compound, system, theory, remark, bond length F-Mo [Å]
clean NiSi(010) slab (Miller indices referred to the Pnma cell with b shortest), "F atom (bonded to Mo; 4.3 Å above the adsorbate-free surface's top heavy atom; one of 2 alike) of intact adsorbed MoF6, θ = 0.89 nm⁻²", r2SCAN+rVV10, "the thin slab distorts; the surface is metastable, as it has a lower form; partly dissociated, with a bond stretched by over 18%; at best metastable, as a reacted form is lower", 1.86